Computed values

formula; space group; case; functional; remark; result
monoclinic HfO2(-111) hydroxylated to 2.3 bridged and 2.3 terminal OH groups/nm²; -; "surface Hf atom (bonded to 6 O, and to F of the adsorbate; 1.5 Å below the adsorbate-free surface's top heavy atom; one of 3 alike) beside the adsorbed product of the step O-H* + WF6 → O-WF5* + HF, surface coverage 0.76 nm⁻²"; r2SCAN on r2SCAN+rVV10 geometries; the product may have lower forms; "Bader charge of Hf (ground state) 2.68 e; Bader charge of Hf (with the core hole, counting its charge) 2.85 e; range of the initial-state Hf 4f7/2 shifts over the like atoms (highest less lowest) 0.11 eV"
dried amorphous SiO2 surface with strained, exposed Si and a free OH density of 1.4 nm⁻²; -; "Hf atom (in F2Hf; bonded to 2 F, and to 3 O of the surface) of reacted HfF4 (split into F2Hf (on O) and 2 × F (on Si)), surface coverage 0.69 nm⁻²"; r2SCAN on r2SCAN+rVV10 geometries; "one small patch, and a learned potential made the glass; the surface is metastable, as it has a lower form; other products may be lower"; "Bader charge of Hf (ground state) 2.68 e; Bader charge of Hf (with the core hole, counting its charge) 2.90 e; adsorbate's gain of Bader electrons with the core hole (which overstates the charge transfer) 0.49"
β-Si3N4 (0001) facet functionalized with NH2 at 6.0/nm² and NH at 6.0/nm²; -; "Hf atom (in C4H15HfN4; bonded to 3 N, and to 2 N of the surface) of the adsorbed product of the step N-Hf(NMe2)3* + N2H4 → N-Hf(NMe2)2(NHNH2)* + HNMe2 (earlier: Hf(NMe2)4 binds at N-H and loses NMe2 as HNMe2), surface coverage 0.67 nm⁻²"; r2SCAN on r2SCAN+rVV10 geometries; the product may have lower forms; "Bader charge of Hf (ground state) 2.40 e; Bader charge of Hf (with the core hole, counting its charge) 2.40 e; adsorbate's gain of Bader electrons with the core hole (which overstates the charge transfer) 0.36"
ordered Hf0.5Zr0.5O2; Pc; O self-interstitial, polar orthorhombic polymorph, (001) planes occupied alternately by hafnium and zirconium, defect of net charge 0 at the oxygen position 2.04 to 2.16 Å from 2 Zr and 2.13 Å from 1 Hf; DFT (r2SCAN); -; "Bader charge of Hf (one atom 2.7 Å from the defect's centre) 2.67 e; Bader charge of O (one atom 2.8 Å from the defect's centre) -1.32 e; Bader charge of Zr (one atom 2.8 Å from the defect's centre) 2.66 e; Bader charge of O (one atom 2.9 Å from the defect's centre) -1.34 e; Bader charge of O (one atom 3.3 Å from the defect's centre) -1.35 e; Bader charge of O (one atom 3.4 Å from the defect's centre) -1.34 e"
amorphous HfO2 film between (0001)-oriented ruthenium electrodes; -; "Hf atom (bonded to 6 O at 2.01 to 2.23 Å; 3.1 Å into the amorphous HfO2 from the electrode's outer plane) in a stack"; DFT (r2SCAN); "one small model of the interface; the stack has a lower, rebuilt form"; "Bader charge of Hf (ground state) 2.70 e; gain of electrons on the atom with a core hole (in the bands within about 1 eV of the Fermi level) 0.20"
Si(100)-2×1 surface saturated with H–Si–Si–OH dimers, all oriented the same way within a row; -; "Hf atom (in C9H24HfN3; bonded to 3 N, and to O of the surface) of the adsorbed product of the step O-H* + Hf(NEtMe)4 → O-Hf(NEtMe)3* + HNEtMe, surface coverage 0.85 nm⁻²"; r2SCAN on r2SCAN+rVV10 geometries; "the product may have lower forms; less sure, as electrons probably drifted into a level that the hole pulls down"; "Bader charge of Hf (with the core hole, counting its charge) 2.39 e; adsorbate's gain of Bader electrons with the core hole (which overstates the charge transfer) 0.26"
clean (0001) face of Al2O3 in the alpha phase; -; Hf atom (bonded to 4 I, and to 3 O of the surface) of intact adsorbed HfI4, surface coverage 0.73 nm⁻²; r2SCAN on r2SCAN+rVV10 geometries; at best metastable, as a reacted form is lower; "Bader charge of Hf (ground state) 2.31 e; Bader charge of Hf (with the core hole, counting its charge) 2.15 e; adsorbate's gain of Bader electrons with the core hole (which overstates the charge transfer) 0.38"
one Hf atom on free-standing monolayer 1T-HfS2 with one S vacancy in the upper face; -; where it lands from below; r2SCAN+rVV10; -; "Bader charge of Hf 1.17 e; Hirshfeld moment of Hf 0.00 μB; net spin moment 0 μB; shortest Hf-S distance 2.39 Å; shortest Hf-Hf distance 3.02 Å"
pristine ruthenium (0001) substrate; -; "Hf atom (in C10H10ClHf; bonded to 10 C and Cl, and to 3 Ru of the surface) of reacted HfCp2Cl2 (split into C10H10ClHf (on Ru) and Cl (on Ru)), surface coverage 0.99 nm⁻²"; r2SCAN on r2SCAN+rVV10 geometries; other products may be lower; "Bader charge of Hf (ground state) 1.92 e; Bader charge of Hf (with the core hole, counting its charge) 1.62 e; adsorbate's gain of Bader electrons with the core hole (which overstates the charge transfer) 1.05"